Computed values

Task: estimate the r2SCAN on HSE06 geometries result for the B_{Ga}–Fe_{Ga} center in GaN (charge +1, spin 3, about C1 symmetry, nucleus: Ga with 4 N at 1.93 to 1.95 Å, 5.5 Å from the atom with the most spin) (remark: a state with opposed spins is lower; not HSE06's ground state).
Answer: ⁶⁹Ga quadrupole coupling constant 12.2 MHz and net spin within the atom's Voronoi cell -0.006 electrons

Task: estimate the one-shot HSE06 on r2SCAN+rVV10 orbitals and geometries result for a freestanding Hf0.5Zr0.5O2 membrane with (111) faces and 6 cation layers, derived from the polar oIII polymorph (Pca2_1) (polar axis c, Hf and Zr in alternate planes, 1×2 cell, with 2 × (OH⁻ added on the positive face and H⁺ added on the negative face), doped with 1 Si for Hf per 91 Å² cell, dopants in the outermost cation layer at the polarization's negative face) (remark: the same calculation in r2SCAN+rVV10 missed its lab check).
Answer: E_seg (vs. middle of the slab, negative = favorable) -1.664 eV per Si

Task: estimate the HSE06 hybrid DFT result for the point defect Ta_{i} in GaAs (charge +1, spin 1, about C3v symmetry, nucleus: Ga with 4 As at 2.44 to 2.48 Å, 4.75 Å from the atom with the most spin, mean of 3 alike) (remark: the isotropic part lacks core polarization).
Answer: ⁶⁹Ga isotropic hyperfine coupling 5.48 MHz and dipolar hyperfine coupling T(⁶⁹Ga) (A∥ = A_iso + 2T) 0.28 MHz

Q: What does r2SCAN meta-GGA give for an ordered alloy formed by replacing 1 out of every 16 Si atoms with Se in Si in Fd-3m (charge-neutral Si15Se cell with R3m symmetry, sheared on the (111) plane in the [11-2] direction, remaining stresses relaxed to zero) (remark: the structure may change to another form before the highest stress; the cell distorts with no load, and only one orientation of that was followed; a metastable form, as the cell has a lower one with no load)?
A: The strain along the plane normal under 12.2% shear is -0.3 %, the strain along the plane normal under 15.8% shear is -0.2 %, the strain along the plane normal under 19.2% shear is -0.2 %, the strain along the plane normal under 22.8% shear is -0.2 %, the strain along the plane normal under 26.2% shear is -0.4 % and the strain along the plane normal under 29.8% shear is -0.6 %.

Task: estimate the HSE06 ΔSCF on r2SCAN+rVV10 geometries result for a surface Zn atom (bonded to 4 O; 1.2 Å below the adsorbate-free surface's top heavy atom; one of 2 alike) beside intact adsorbed ClF3 on hydroxylated wurtzite ZnO(0001), with 5.6 bridging OH per nm² (coverage 0.92 per nm²) (remark: its lab check passed, but had no case like this; the slab has an unscreened polarization field; partly dissociated, with a bond stretched by over 18%; the slab's own field lowers the top's lines by roughly 0.2 eV against the substrate's; its calibration, in a metal, may not carry over; at best metastable, as a reacted form is lower; a bond of the surface opens).
Answer: Zn 2p3/2 core-level binding energy (CLBE, from the surface's pre-adsorption vacuum level, aligned to one measured peak) 1024.77 eV

Task: estimate the RPBE//r2SCAN+rVV10 result for the reaction O-H* + O-Hf(OtBu)3* → (O)2Hf(OtBu)2* + tBuOH (later ligand exchange; following O-H* + Hf(OtBu)4 → O-Hf(OtBu)3* + tBuOH; the grafted Hf is bonded to two O of the surface) on hydroxylated monoclinic HfO2(-111) with 2.3 terminal and 2.3 bridging OH/nm² (cell cross-section 1.31 nm² parallel to the surface) (remark: not checked against measurements).
Answer: energy change of reaction to the separated products at the most favorable site identified 0.29 eV

Q: What does HSE06 hybrid DFT give for the B_{Si}–Cl_{C} center in 4H-SiC (4H polytype, charge -1, spin 1/2, on the hexagonal site of C and the quasi-cubic site of Si, about C1 symmetry, nucleus: Si with 4 C at 1.88 to 1.89 Å, 2.68 Å from the atom with the most spin)?
A: The net spin within the atom's Voronoi cell is 0.060 electrons, the integrated s spin density inside the atomic PAW sphere is 0.003 electrons, the l = 1 component of the spin population in the atom's PAW sphere is 0.002 electrons and the d-orbital spin population in the atom's PAW sphere is 0.014 electrons.

Task: estimate the HSE06 hybrid DFT result for O-deficient site (V_O) with 2 F added, close to the monoclinic HfO2(001)/a-SiO2 interface (d_int = 2.0 Å (in a-SiO2, from interface #1)) (remark: one site in one model; a nearby site is lower; a lower state of another sort isn't counted; not checked against measurements).
Answer: total detachment energy of 2 F to free atoms at unchanged charge state 0 11.78 eV and binding energy (positive if bound) relative to 2 free F atoms (Fermi level at the CBM of monoclinic HfO2) 11.78 eV

Task: estimate the LAK on r2SCAN geometries result for an In atom (bonded to 5 O; to 6 O without the defect; 2.26 Å from the defect) at an O vacancy (charge +2; the missing O was bonded to 2 In, 1 Ga and 1 Zn; nearest metals In at 2.3 Å, In at 2.3 Å, Ga at 2.3 Å, Zn at 2.4 Å and Ga at 3.6 Å) in amorphous In-Ga-Zn oxide (In:Ga:Zn = 3:2:1) (remark: such values missed their lab check, which had only other elements; a learned potential made the glass; includes a lasting rearrangement of the glass).
Answer: ¹¹⁵In quadrupolar coupling constant C_Q -288 MHz

Task: estimate the r2SCAN ΔSCF on r2SCAN+rVV10 geometries result for a surface W atom (bonded to 10 W, and to O of the adsorbate; 0.1 Å above the adsorbate-free surface's top heavy atom; one of 2 alike) beside intact adsorbed CoCp(CO)2 on pristine tungsten (110) substrate (adsorption density 0.88 nm⁻²) (remark: its lab check passed, but had no case like this; at best metastable, as a reacted form is lower).
Answer: W 4f7/2 core-level binding energy relative to E_F (calibrated against one experimental peak) 31.38 eV, W 4f7/2 relative binding energy (substrate line set to zero) -0.01 eV, initial-state contribution to the substrate-referenced tungsten 4f7/2 binding-energy shift 0.16 eV and core-hole screening contribution to the W 4f7/2 BE shift relative to the substrate signal -0.17 eV

Q: What does DFT (PBEsol) give for a single Co adatom at a close-packed step of Pd(100)?
A: The d_NN(Pd) at the step foot is 2.40 Å, the AIM atomic charge at the step's foot is 0.44 e and the magnitude of the Hirshfeld-partitioned spin moment at the step foot is 2.32 Bohr magnetons.

Task: estimate the HSE06 on r2SCAN geometries result for a Zn atom (bonded to 5 O; 3.39 Å from the defect) at an O vacancy holding one H (charge -1; as H on metal; the missing O was bonded to 1 In and 3 Zn; nearest metals Zn at 1.9 Å, Zn at 2.0 Å, Zn at 2.1 Å, In at 2.2 Å and Zn at 3.1 Å) in In-Zn-O in the amorphous phase (In:Zn at. ratio 1:3) (remark: such values missed their lab check; a learned potential made the glass; it may ionize in a larger cell; metals trap two of the electrons, and in HSE06 such forms are almost never as stable as charge +1).
Answer: C_Q (e²qQ/h) of ⁶⁷Zn 20.2 MHz

Q: What does HSE06 ΔSCF on r2SCAN+rVV10 geometries give for a C atom (bonded to 2 H and 2 C) of intact adsorbed Si(nPr)Cl3 on hydroxylated monoclinic ZrO2(-111) surface (4.5 bridging OH/nm²) (adsorption density 0.75 nm⁻²) (remark: its lab check passed, but had no case like this; partly dissociated, with a bond stretched by over 18%; at best metastable, as a reacted form is lower; a bond of the surface opens)?
A: The C 1s core-level binding energy (CLBE, from the surface's pre-adsorption vacuum level, aligned to one measured peak) is 289.24 eV.

Q: What does rev-vdW-DF2 give for AlH3(N(CH3)3) adsorbed on Al-terminated Al3Ti(110) precovered with 7.1 Br per nm² (1.4 nm² cell) (remark: the surface itself rearranges; an adsorbed state may be short-lived; the layer has a lower arrangement that the search missed; the search may have missed a lower arrangement of the layer; may include a further rebuilding of the surface)?
A: The Bader charge on the adsorbate (net) is 0.03 e, the change in surface work function after adsorption is -1.11 eV and the highest-frequency harmonic mode of the adsorbate is 3058 1/cm.

Q: What does r2SCAN meta-GGA give for the point defect Si_{Sn} in rutile SnO2 (charge 0, D2h symmetry, local vibrational mode: the 2nd highest of 3, mostly of atoms other than the defect's Si, in a phonon gap) (remark: may lie within the host's longitudinal optical band)?
A: The fraction of the mode's kinetic energy on an O atom 1.85 Å from the defect's Si (largest fraction among 4 such atoms) is 0.20, the mode kinetic energy fraction on O at 1.85 Å from the defect Si atom (2nd highest value among 4 such neighbors) is 0.20, the fractional contribution to the mode's kinetic energy from the 3rd largest contributor of 4 oxygen atoms 1.85 Å from the defect's silicon is 0.18, the weight in the mode's kinetic energy distribution (KED) of a single O at 1.85 Å from the defect Si, 4th highest of 4 such atoms is 0.18 and the mode KE fraction on one nearby O is 0.08.

Task: estimate the BEEF-vdW on rescaled rev-vdW-DF2 geometries result for Nb in place of one Si atom 0.4 Å below the Si-terminated ZrSi2(021) surface (axes c < a < b, Nb relaxes off the site) (remark: the same calculation in rev-vdW-DF2 missed its lab check on pure metals; metastable, as a structure with a displaced host atom lies lower).
Answer: substitutional formation energy E_form (Nb supplied by solid niobium, Si removed to solid silicon) 2.21 eV and energy change on moving the impurity to this site from an equivalent site 5.3 Å below the surface -0.29 eV

Q: What does LAK on r2SCAN geometries give for a Zn atom (bonded to 3 O; to 5 O without the defect; 2.73 Å from the defect) at an O vacancy holding one H (charge -1; as H on metal; the missing O was bonded to 2 In, 1 Ga and 1 Zn; nearest metals In at 1.7 Å, Ga at 2.0 Å, In at 2.4 Å, Zn at 2.7 Å and Zn at 3.4 Å) in a-InGaZnO4 (low density, 4.75 g/cc) (remark: such values missed their lab check; a learned potential made the glass; it may ionize in a larger cell; metals trap two of the electrons, and in HSE06 such forms are almost never as stable as charge +1; the sign means little, as η is near 1)?
A: The C_Q (e²qQ/h) of ⁶⁷Zn is -44.8 MHz.

Task: estimate the r2SCAN+rVV10 result for GaMe3 adsorbed on bare tetragonal SrTiO3(001), SrO-ended (undissociated, 0.83 molecules/nm²) (remark: the real surface's reconstruction is left out).
Answer: Bader charge on the adsorbate (net, positive for electron loss) -0.18 e and adsorption-induced change in vacuum level, ΔE_vac 0.78 eV

Q: What does rev-vdW-DF2 give for SiH3/Mo3Si(110) (Si-terminated, Si precoverage 17.7 nm⁻²) (1.35 nm² of surface per periodic cell) (remark: the search may have missed a lower arrangement of the layer)?
A: The nearest-neighbor distance from adsorbate Si to surface Si is 2.36 Å and the maximum Si-H bond length within the adsorbate is 1.50 Å.

Q: What does r2SCAN+rVV10 give for a freestanding HfO2 membrane with (-111) faces and 6 cation layers, derived from the monoclinic P21/c polymorph (2×1 supercell, non-passivated, 2 Y_Hf and 1 V_O in each 87 Å² cell, dopants placed in the interior (middle) layers) (remark: not checked against measurements)?
A: The mean doping-induced bond-vector change in cation layer 1 from the surface, averaged over both faces is 0.03 Å, the mean doping-induced bond-vector change in cation layer 2 from the surface, averaged over both faces is 0.05 Å and the mean doping-induced bond-vector change in cation layer 3 from the surface, averaged over both faces is 0.15 Å.

Q: What does DD-RSH-CAM give for the point defect Ag_{Cd} in CdTe (remark: a further charge may be stable; this method missed its lab check)?
A: The highest stable defect charge state is 0.00 e and the lower limit of the stable charge states is -1 e.

Task: estimate the rev-vdW-DF2 result for a 4-atom Bi cluster on hydroxylated α-Al2O3(0001), with 15.3 bridging OH per nm² (non-reacted adsorption configuration) (remark: the same calculation in r2SCAN+rVV10 missed its lab check; the flat form isn't level).
Answer: energy of the heaped or upright form relative to the flat-lying form -1.62 eV

Task: estimate the optB88-vdW//rev-vdW-DF2 result for SiH2Cl2* dissociation to SiH2Cl* + Cl* over F-precovered (15.4 nm⁻²), Si-terminated C54-TiSi2(111) (1.36 nm² of surface per periodic cell) (remark: the same calculation in rev-vdW-DF2 missed its lab check on clean surfaces' barriers; the layer has a lower arrangement that the search missed; the surface itself rearranges; counts from the reactant's rearranged layer; may include a further rebuilding of the surface; it binds differently on the clean surface; the clean surface's value is doubtful).
Answer: E_TS(covered) − E_TS(clean), both relative to the gas phase 1.41 eV

Q: What does RPBE on r2SCAN+rVV10 geometries give for a short-circuited Rh(001)/PbZr0.5Ti0.5O3(001)/Rh(001) capacitor with a tetragonal P4mm film (thickness 17 cation planes, (Zr,Ti)O2 terminal planes, ordered Zr/Ti alloy, electrode fcc Rh matched to the film lattice, ideal abrupt monodomain model) (remark: the same calculation in r2SCAN+rVV10 missed its lab check; the electrode is strained by up to 6.0%; includes any change in the interface's bonding)?
A: The ferroelectric modulation of the electron barrier height (polarisation away from minus towards the electrode) is 0.90 eV.

Task: estimate the PBEsol ΔSCF on r2SCAN+rVV10 geometries result for a surface Ni atom (bonded to 4 Si, and to Cl of the adsorbate; 0.2 Å above the adsorbate-free surface's top heavy atom; one of 2 alike) beside intact adsorbed GeCl4 on bare NiSi(010), in the setting Pnma, whose b is the shortest axis (coverage 0.89 per nm²) (remark: its lab check passed, but had no case like this; the thin slab distorts; the surface is metastable, as it has a lower form; partly dissociated, with a bond stretched by over 18%; its calibration, in a metal, may not carry over; at best metastable, as a reacted form is lower).
Answer: Ni 2p3/2 core-level binding energy relative to E_F (calibrated against one experimental peak) 852.85 eV

Q: What does LAK on r2SCAN geometries give for InGaZnO4 (R3m) with Mn on 11.1% of the Ga sites (1.4×10²¹ cm⁻³) (crystal with Ga and Zn in separate layers, periodic array of neutral dopants, at the undoped r2SCAN lattice, no spin-orbit coupling) (remark: not checked against measurements; the valence band edge is ill-defined)?
A: The calculated majority-spin in-gap impurity band centroid above the valence band edge is 0.09 eV, the calculated E_bottom(in-gap impurity band, majority spin) − E_V is 0.01 eV, the calculated height of the majority-spin in-gap dopant band top above the VB edge is 0.15 eV, the occupied fraction of the impurity-derived majority-spin gap states is 100 %, the Mn-projected weight of the in-gap impurity band (majority spin) is 46 % and the proportion of the impurity-induced majority-spin gap states on the manganese atom's nearest neighbours is 24 %.

Task: estimate the DFT (PBEsol) result for diffusion of the pair of substitutional Ti and a vacancy on Si sites along the Σ11 (113)[1-10] symmetric tilt grain boundary in fluorite CoSi2 (remark: not checked against measurements).
Answer: defect segregation energy, E_seg, from the CoSi2 bulk to the boundary (negative for attraction) -2.89 eV

Q: What does r2SCAN with half a core hole give for an O atom (of a hydroxyl; neighbours Ga at 1.86 Å (which has 4 O), Zn at 1.93 Å (4 O); H at 1.001 Å; 1.0 Å from the defect) at interstitial H (charge +1; as a hydroxyl; nearest metals Zn at 2.3 Å, Ga at 2.4 Å, Zn at 2.6 Å, Zn at 2.8 Å and Ga at 3.1 Å) in Ga-Zn-O in the amorphous phase (Ga:Zn at. ratio 2:1) (1 eV broadening, energies calibrated against the measured ZnO peak) (remark: such values missed their lab check; a learned potential made the glass)?
A: The rising-edge energy at 0.25 Mb in the O K-edge absorption spectrum is 534.10 eV, the O K-edge XAS intensity-weighted average energy (IWAE, 528–548 eV) is 540.68 eV, the O K-edge XAS peak position (1st of 2 peaks) is 541.4 eV and the absorption peak position E_peak at the O K edge (peak 2 of 2) is 546.8 eV.

Q: What does r2SCAN+rVV10 give for the band of the Ir-C stretch of CH3 bonded to Ir (one mode per cell) at the reacting site after the step SiMe3* → SiMe2* + Me* (earlier: SiMe3(NMe2) dissociates at its bond to NMe2) on pristine Ir(111) slab (cell covering 1.0 square nanometres) (remark: not checked against measurements; the product may have lower forms)?
A: The IR intensity per cell with the field normal to the surface is 0.0 km/mol.

Task: estimate the ωB97X-D3(BJ) result for the gas-phase ligand-exchange reaction Ir(acac)(CO)2 + TiCl4 → IrCl(CO)2 + Ti(acac)Cl3 (acac: acetylacetonate).
Answer: reacting Ir-O bond length in reactant 1 2.04 Å, Mayer bond order in reactant 1 of the Ir–O bond involved in the reaction 0.94, first reactant's Hirshfeld charge on iridium 0.09 e, internuclear distance of the reacting Ti–Cl bond in the second reactant 2.16 Å, Mayer bond order (MBO) of the reactive Ti–Cl bond in the second reactant 1.20 and Hirshfeld atomic charge q(Ti) in the second reactant 0.42 e

Q: What does RPBE//r2SCAN+rVV10 give for the reaction O(surface) + Cl2(g) → 2 Cl(surface) + 1/2 O2(g) on initially bare Cu2O(111), after replacing 2.4 O per nm² by 2 Cl each (1.24 nm² cell) (remark: not checked against measurements; a rebuilt layer, which a real surface needn't reach)?
A: The mean reaction energy between zero coverage and this coverage is -1.56 eV.

Task: estimate the r2SCAN+rVV10 result for vacancy-compensated La-doped ZrO2 in the antipolar Pbca structure, 12.5% La on cation sites, 3.12% V_O on O sites (film constrained in plane to the (111) net of the polar phase, biaxially strained by +2%, own lowest-energy orientation, alloy modeled by one Zr28La4O62 SQS).
Answer: Bader charge of La (average) 2.16 e, Bader charge of Zr (average) 2.68 e and Bader charge of O (average) -1.35 e